DFT results

compound; space group; case; method; remark; result; measured
C₃N₆ScY; P2₁/m; 2 + 2 superlattice; r²SCAN; -; "hole mass (harmonic mean over directions) 1.567 m_e; median energy of the optical transitions 6.674 eV"; -
OPb; Pmn2₁; -; HSE; -; hole mass (harmonic mean over directions) 1.729 m_e; -
wurtzite GaP; P63mc; -; GGA-PBEsol; -; hole mass (harmonic mean over directions) 0.258 m_e; GaP (F-43m): hole mass 0.6 m_e (weighted average)
KNaCu2TeSe; P-3m1; 2 + 2 superlattice; TASK; -; hole mass (harmonic mean over directions) 0.259 m_e; -
Lu₂NbO₈Ta; C2; 1 + 1 superlattice; r²SCAN; -; hole mass (harmonic mean over directions) 1.818 m_e; -
AsB₄P₂Sb; Pm; 1 + 1 superlattice; GGA-PBEsol; doubtful: the gap is so narrow that the bands may be inverted; hole mass (harmonic mean over directions) 0.335 m_e; -
monoclinic Cu₂S₃Si; Cc; -; GGA-PBEsol; -; hole mass (harmonic mean over directions) 0.545 m_e; -
InNb₂O₈Sc; P2; 1 + 1 superlattice; mTASK; doubtful; hole mass (harmonic mean over directions) 2.613 m_e; -
CdHgMgSe₄Zn; Pm; 2 + 2 superlattice; OFR2; doubtful; hole mass (harmonic mean over directions) 0.250 m_e; -
CaH₆MgSr; P3m1; 1 + 1 superlattice; DFT-LDA; -; hole mass (harmonic mean over directions) 0.396 m_e; -
FSSc; P4/nmm; -; r²SCAN; -; hole mass (harmonic mean over directions) 0.528 m_e; -
AgBiS₃Sr; P2₁/m; -; r²SCAN; doubtful; hole mass (harmonic mean over directions) 1.345 m_e; -